Calculated properties

Compound & Case & Method & Remark & Result \\
\hline
aqueous reaction of HF with Si(OH)3-OB(OH)2 (a model cluster for borosilicate glass) that breaks the Si–O bond & extra explicit waters: 3, etchant: 1 M, mechanism: associative, path: alternative to the lowest found & r2SCAN-D4/SMD//B3LYP-D4 & this method missed its lab check & Δ‡G at 25 °C (greatest increase from the reactants or any preceding local minimum) 58.0 kJ/mol \\
Ge-Si bond oxidation in an aqueous medium with HO2⁻ as the oxidant (SiGe represented by a GeH2(SiH3)-SiH3 cluster) & no additional explicit water molecules, 1 M etchant, stepwise oxidation & DLPNO-CCSD(T)/CBS//B3LYP-D4 plus ωB97M-V/SMD solvation & this method missed its lab check; with so few waters the separated reactants lie too high, so the etchant seems too reactive; ωB97M-V's barriers for Ge and SiGe are far above those from measured etch rates & Gibbs free energy of activation ΔG‡ at 25 °C for the greatest climb from the reactants or any previously reached minimum (whether or not on the path) 29.8 kJ/mol; log10 k (Eyring, per bond, k in s⁻¹, 25 °C, 1 M etchant) 7.6 \\
oxidation of the Si-Si bond in the silicon cluster model Si(SiH3)(OH)2-SiH3 by H2SO5 in aqueous solution & one-step oxidation mechanism, with 3 additional explicit waters, etchant as a preformed complex at 1 M & ωB97M-V/C-PCM//B3LYP-D4 & this method missed its lab check; B3LYP-D4 and ωB97M-V disagree, so the saddle may be misplaced & Δ‡G at 25 °C (greatest increase from the reactants or any preceding local minimum) 122.0 kJ/mol; log10 k (Eyring, per bond, k in s⁻¹, 25 °C, 1 M preassociated etchant) -8.6 \\
the aqueous cleavage of the Si-O bond of SiH2(SiH3)-OH (a cluster model of silicon) by HF with H3O⁺ & 3 further explicit waters, etchant at 1 mol/L, its parts already together, an alternative to the lowest path found, direct path with no adduct & DLPNO-CCSD(T)/CBS//B3LYP-D4 plus ωB97M-V/SMD solvation & this method missed its lab check & Δ‡G at 25 °C (greatest increase from the reactants or any preceding local minimum) 54.6 kJ/mol \\
F⁻-mediated Si–N bond scission in aqueous solution at a SiH-NH vertex of the Si4(NH)6 cage (silicon nitride cluster model, H on the other vertices) & associative attack at 1 molar etchant, with 3 more water molecules included explicitly & ωB97M-V/C-PCM//B3LYP-D4 & this method missed its lab check; ωB97M-V's Si-N barriers are far below those from measured etch rates & Δ‡G at 25 °C (greatest increase from the reactants or any preceding local minimum) 55.5 kJ/mol; log10 k (Eyring, per bond, k in s⁻¹, 25 °C, 1 M etchant) 3.1 \\
Si–N bond-breaking reaction between H2SO4 and Si(NHSiH3)2F-NHSiH3 (silicon nitride in the cluster approximation) under aqueous conditions & with 3 extra waters treated explicitly, 1 mol L⁻¹ preassembled etchant, via an associative path other than the lowest path identified & PBE0-D3(BJ)/SMD//B3LYP-D4 & this method missed its lab check; ωB97M-V's Si-N barriers are far below those from measured etch rates & Δ‡G at 25 °C (greatest increase from the reactants or any preceding local minimum) 42.5 kJ/mol \\
H2F3⁻ attack on cluster-modeled low-k organosilicate (Si(CH3)(OH)2-OSiH3) in water with Si-O bond rupture & associative attack at 1 molar etchant, with 3 more water molecules included explicitly & ωB97M-V/SMD//B3LYP-D4 & this method missed its lab check & Δ‡G at 25 °C (greatest increase from the reactants or any preceding local minimum) 51.7 kJ/mol; log10 k (Eyring, per bond, k in s⁻¹, 25 °C, 1 M etchant) 3.7; log10 of the bimolecular Eyring rate constant per bond (L mol⁻¹ s⁻¹, 25 °C, dilute limit) 3.7 \\
aqueous cleavage of the Si-O bond of Si(OH)2-O in the ring Si(OH)2O(Si(OH)2O) (a cluster model of strained SiO2) by acid hydrolysis with H3O⁺ & extra explicit waters: 3, etchant: 1 M, mechanism: associative, path: alternative to the lowest found & ωB97M-V/C-PCM//B3LYP-D4 & this method missed its lab check; probably too high, as the hydronium must stay beside the bond & Δ‡G at 25 °C (greatest increase from the reactants or any preceding local minimum) 72.9 kJ/mol \\
aqueous cleavage of the Si-C bond of Si(OH)3-CH2NH2 (a cluster model of a low-k film, as made or after a plasma) by F⁻ & associative attack at 1 molar etchant, with 3 more water molecules included explicitly & r2SCAN-D4/SMD//B3LYP-D4 & this method missed its lab check & Δ‡G at 25 °C (greatest increase from the reactants or any preceding local minimum) 103.3 kJ/mol; log10 k (Eyring, per bond, k in s⁻¹, 25 °C, 1 M etchant) -5.3 \\
aqueous cleavage of the Si-Si bond of Si(OH)-Si across the dimer of a nine-atom cage cut from Si(100) and capped with H (a cluster model of silicon) by HF & associative attack at 1 molar etchant, with 3 more water molecules included explicitly & ωB97M-V/C-PCM//B3LYP-D4 & this method missed its lab check & Δ‡G at 25 °C (greatest increase from the reactants or any preceding local minimum) 67.5 kJ/mol; log10 k (Eyring, per bond, k in s⁻¹, 25 °C, 1 M etchant) 1.0 \\
the aqueous cleavage of the Ge-Si bond of GeF3-SiH3 (a cluster model of SiGe) by HF & 3 further explicit waters, etchant at 1 mol/L, associative path & PBE0-D3(BJ)/SMD//B3LYP-D4 & this method missed its lab check; ωB97M-V's barriers for Ge and SiGe are far above those from measured etch rates & Δ‡G at 25 °C (greatest increase from the reactants or any preceding local minimum) 180.3 kJ/mol; log10 k (Eyring, per bond, k in s⁻¹, 25 °C, 1 M etchant) -18.8 \\
Ti–N bond scission by HBr(aq) in the Ti(OH)3-NHTi(OH)3 cluster model of an oxidized Ti nitride surface & microsolvated by 3 additional H2O, c(preassociated etchant) = 1 mol/L, entering ligand first adds to the metal center & ωB97M-V/C-PCM//B3LYP-D4 & this method missed its lab check; the metal has fewer neighbors than in many solids, so may react far more easily than its film; the metal may hold too few waters; ωB97M-V's barriers on metals are below measured ones; forms with a further bridge, which can be much lower, were left out & Δ‡G at 25 °C (greatest increase from the reactants or any preceding local minimum) 34.9 kJ/mol; log10 k (Eyring, per bond, k in s⁻¹, 25 °C, 1 M preassociated etchant) 6.7 \\
aqueous reaction between the HF2⁻ anion and Si(OH)2F-CH2SiH3 (a cluster analogue of SiC or SiCO) that breaks the Si–C linkage & associative attack at 1 molar etchant, with 3 more water molecules included explicitly & ωB97M-V/SMD//B3LYP-D4 & this method missed its lab check & Δ‡G at 25 °C (greatest increase from the reactants or any preceding local minimum) 135.0 kJ/mol; log10 k (Eyring, per bond, k in s⁻¹, 25 °C, 1 M etchant) -10.9; log10 of the bimolecular Eyring rate constant per bond (L mol⁻¹ s⁻¹, 25 °C, dilute limit) -10.9 \\
Si–N bond cleavage by aqueous OH⁻ in the silicon nitride cluster model Si(OH)3-NH2 & extra explicit waters: 4, etchant: 1 M, mechanism: associative, path: alternative to the lowest found & DLPNO-CCSD(T)/CBS//B3LYP-D4 plus ωB97M-V/SMD solvation & this method missed its lab check; ωB97M-V's Si-N barriers are far below those from measured etch rates & Δ‡G at 25 °C (greatest increase from the reactants or any preceding local minimum) 61.4 kJ/mol \\
Si–N bond cleavage in the silicon nitride cluster model Si(NHSiH3)3-NH2 by HF with H3PO4 in aqueous solution & 3 additional explicit water molecules, 1 M preassociated etchant, associative pathway & ωB97M-V/SMD//B3LYP-D4 & this method missed its lab check; ωB97M-V's Si-N barriers are far below those from measured etch rates & Gibbs free energy of activation ΔG‡ at 25 °C for the greatest climb from the reactants or any previously reached minimum (whether or not on the path) 67.8 kJ/mol; log10 k (Eyring, per bond, k in s⁻¹, 25 °C, 1 M preassociated etchant) 0.9 \\
aqueous-phase Si–Cl bond cleavage by H2O in a SiH(SiH3)2–Cl cluster representing silicon after halogen etching & in neat water with 3 additional explicit waters, associative route & ωB97M-V/C-PCM//B3LYP-D4 & this method missed its lab check; rough, as its top isn't a saddle & Δ‡G at 25 °C (greatest increase from the reactants or any preceding local minimum) 34.7 kJ/mol; lg(k/s⁻¹) per bond from Eyring theory in pure H2O at 25 °C 6.7 \\